| Compound | Space group | System | Method | ΔEf [eV] |
|---|---|---|---|---|
| Cd4SSe3 | Pmn21 | neutral Se monovacancy, selenium-rich environment | r2SCAN+rVV10 | 2.92 |
| pyrochlore O7Pt2Tl2 | - | neutral O monovacancy, oxygen-rich environment | r2SCAN | 2.04 |
| stannite CuZn2GaSe4 | I-42m | neutral Se vacancy, Se-rich | HSE06 | 3.24 |
| brownmillerite In2O5Sr2 | - | neutral O monovacancy, oxygen-rich environment | r2SCAN | 3.40 |